Ga2PdRu (space group P4/mmm)
functional: DFT (LDA)
density of states N(E) averaged over approximately EF ± 0.2 eV: 0.362 states/eV per atom

CoCuPt8 (space group Cmmm)
functional: DFT-r2SCAN
density of states N(E) averaged over approximately EF ± 0.2 eV: 1.159 states/eV per atom
spin polarisation near the Fermi level: -20.11 %
largest local spin magnetic moment μ_spin: 2.290 μ_B

Ti8In (space group I4/mmm)
functional: DFT-PBEsol
density of states N(E) averaged over approximately EF ± 0.2 eV: 1.223 states/eV per atom
Hill-averaged shear modulus GH: 48.78 GPa
E_VRH: 128.2 GPa
elastic modulus C11: 191.6 GPa
elastic modulus C12: 60.28 GPa
elastic modulus C13: 100.1 GPa

CrB-type NbB (space group Cmcm), +4.5% shear strain between [001] and [010]
functional: DFT-PBEsol
density of states N(E) averaged over approximately EF ± 0.2 eV: 0.239 states/eV per atom
average vF: 5.945 10⁵ m/s
energy difference ΔE with respect to the unstrained lattice: 14.32 meV/atom
tangential stress: 9.022 GPa

Ag7Ni (space group Fm-3m)
functional: DFT-HSE06
remark: doubtful: a missing or small moment may come from starting with too little spin, or none
density of states N(E) averaged over approximately EF ± 0.2 eV: 0.241 states/eV per atom

TaTiW6 (space group P4/mmm)
functional: DFT-r2SCAN
remark: doubtful
density of states N(E) averaged over approximately EF ± 0.2 eV: 0.564 states/eV per atom

VW (space group Cmmm), on the lattice of TaW
functional: DFT-PBEsol
density of states N(E) averaged over approximately EF ± 0.2 eV: 1.169 states/eV per atom
average vF: 4.005 10⁵ m/s
direction-averaged Drude plasma frequency: 6.271 eV
orientation-averaged ρλ product: 6.465 10⁻¹⁶ Ω m²

CoPrSi (space group P4/nmm)
functional: DFT-PBEsol
density of states N(E) averaged over approximately EF ± 0.2 eV: 2.126 states/eV per atom
spin polarisation near the Fermi level: 68.28 %
largest local spin magnetic moment μ_spin: 1.920 μ_B

MgLaAg2Zn2 (space group P-3m1)
functional: WC
density of states N(E) averaged over approximately EF ± 0.2 eV: 0.688 states/eV per atom

Cu2GeLaSi (space group I4mm)
functional: DFT-PBEsol
density of states N(E) averaged over approximately EF ± 0.2 eV: 0.283 states/eV per atom
Hill-averaged shear modulus GH: 66.33 GPa
E_VRH: 166.4 GPa
elastic modulus C11: 201.1 GPa
elastic modulus C12: 50.76 GPa
elastic modulus C13: 85.17 GPa

AlGa3Sc2Zn4 (space group C222)
functional: DFT-r2SCAN
density of states N(E) averaged over approximately EF ± 0.2 eV: 0.231 states/eV per atom

C49 Si2Ti, +1.5% uniaxial strain along [001]
functional: DFT-r2SCAN
density of states N(E) averaged over approximately EF ± 0.2 eV: 0.251 states/eV per atom
energy difference ΔE with respect to the unstrained lattice: 2.849 meV/atom
uniaxial stress (tension positive): 4.187 GPa

AlTaZr (space group Cmme)
functional: DFT-r2SCAN
density of states N(E) averaged over approximately EF ± 0.2 eV: 1.002 states/eV per atom
direction-averaged Drude plasma frequency: 5.052 eV
orientation-averaged ρλ product: 9.429 10⁻¹⁶ Ω m²

AuInSb (space group R-3m)
functional: DFT-PBEsol
density of states N(E) averaged over approximately EF ± 0.2 eV: 0.399 states/eV per atom

In4SSe (space group C2/m)
functional: r²SCAN+SOC
density of states N(E) averaged over approximately EF ± 0.2 eV: 0.282 states/eV per atom

CuIrTi (space group Cmcm), at 2.5 GPa
functional: v2-sregTM
density of states N(E) averaged over approximately EF ± 0.2 eV: 0.359 states/eV per atom

Co4NiTi (space group F-43m)
functional: r²SCAN+rVV10
remark: doubtful
density of states N(E) averaged over approximately EF ± 0.2 eV: 1.112 states/eV per atom
spin polarisation near the Fermi level: -63.42 %
largest local spin magnetic moment μ_spin: 1.787 μ_B

BaZn5 (space group P6/mmm)
functional: DFT-HSE06
density of states N(E) averaged over approximately EF ± 0.2 eV: 0.434 states/eV per atom

Al3Pt (space group Cmcm)
functional: r²SCAN+rVV10
density of states N(E) averaged over approximately EF ± 0.2 eV: 0.249 states/eV per atom

MoS6TaTi (space group P3m1)
functional: mBEEF
density of states N(E) averaged over approximately EF ± 0.2 eV: 0.410 states/eV per atom

BPd (space group P4/nmm)
functional: DFT-r2SCAN
remark: doubtful: the k-mesh, or the interpolation on it, may be too coarse
density of states N(E) averaged over approximately EF ± 0.2 eV: 0.235 states/eV per atom
average vF: 4.919 10⁵ m/s

CrHfPt4 (space group Pmmm)
functional: DFT-HSE06
remark: not the ground state
density of states N(E) averaged over approximately EF ± 0.2 eV: 0.449 states/eV per atom
spin polarisation near the Fermi level: 18.85 %
largest local spin magnetic moment μ_spin: 3.421 μ_B

Cr3SiW2 (space group Amm2)
functional: HSEsol
density of states N(E) averaged over approximately EF ± 0.2 eV: 0.255 states/eV per atom

Al5Ge3Sr2 (space group P-4m2)
functional: WC
remark: doubtful
density of states N(E) averaged over approximately EF ± 0.2 eV: 0.414 states/eV per atom